r²SCAN+rVV10 with HSE06 band edges predicts that ScAl₃N₄(010) (Cm) [wurtzite (11-20)] on a SnSe₂(0001) (P3̄m1) substrate has a valence-band edge of ScAl₃N₄ above that of SnSe₂ of -0.52 eV and a conduction-band edge of ScAl₃N₄ above that of SnSe₂ of 3.25 eV.